Q: What does PET-OMat-S (machine-learned potential) give for PdTa$_{2}$Si$_{2}$ [Immm, No. 71] (cell parameters taken from Zr$_{2}$PdSi$_{2}$)?
A: The lowest zone-centre optic mode frequency (negative when imaginary) is 19.74 cm-1.

Q: What does DFT (PBEsol) give for In$_{2}$Zn$_{2}$MgO$_{6}$ [R3m, No. 160] ((11-20) in-plane biaxial strain of -2%)?
A: The lowest zone-centre optic mode frequency (negative when imaginary) is 53.25 cm-1.